Simulation summary

Compound; Functional; Remark; Energy required to break the bond at T = 0 K [eV]
the gas-phase dissociation Ta(OH)2 → Ta(OH) + OH; PBE0-D3(BJ)//ωB97X-D3(BJ); "not checked against measurements; a ground state's spin is unsure"; 5.78